amorphous InGaZnO₄, Zn atom (bonded to 4 O; 3.74 Å from the defect) at an O vacancy holding one H (charge -1; as H on metal; the missing O was bonded to 1 Ga and 2 Zn; nearest metals Zn at 1.9 Å, Ga at 2.0 Å, Zn at 2.1 Å, Ga at 2.6 Å and Zn at 2.9 Å) by DFT (r2SCAN) (remark: such values missed their lab check; a learned potential made the glass; metals trap two of the electrons, and in HSE06 such forms are almost never as stable as charge +1; includes a lasting rearrangement of the glass) → ⁶⁷Zn quadrupolar coupling constant C_Q 23.0 MHz, electric field gradient asymmetry parameter 0.48